Formula  Space group  Case  Theory  Result  experiment
Hf7W(P2O7)8  P1  -  DFT-r2SCAN  formation energy -2.80 eV atom⁻¹  -
Ti11O18  P1  -  DFT-r2SCAN  modulus of elasticity in shear 85 GPa; modulus of elasticity 223 GPa  -
Ba2ZnGe2OS6  P-421m  -  r2SCAN+rVV10  energy of the self-trapped hole level above the valence band maximum 1.64 eV; self-trapping energy of the hole polaron 0.573 eV  -
chalcopyrite CuInSe2  I-42d  -  DFT-HSE06  formation energy -0.59 eV atom⁻¹  formation enthalpy -200 kJ/mol
Th2Ni5B4  C2/m  -  DFT-r2SCAN  average volume per atom 12.5 A^3/atom  -
α-MnS  Fm-3m  start: HSE06  spin-polarised G0W0@HSE06 (with r2SCAN+U's spin-orbit coupling added)  fundamental gap from one-shot GW on top of HSE06 including spin–orbit effects 3.40 eV; splitting between majority- and minority-spin CBMs (HSE06-based G0W0, SOC included) 0.00 eV; HSE06+G0W0+SOC energy of the lowest empty d level relative to the conduction band minimum 0.00 eV  -
La2HfSe5  Pnma  neutral La vacancy  DFT-r2SCAN  total magnetic moment difference (cell with one vacancy minus perfect cell) 0.00 μ_B  -
LiNO3  R-3c  (01-18) surface  DFT-r2SCAN  surface energy 0.30 J m⁻²  -